Task: estimate the PET-OMat-S (machine-learned potential) result for wolframite-type scandium orthotantalate (-1.5% [100] uniaxial strain).
Answer: volume 11.9 Å³ per atom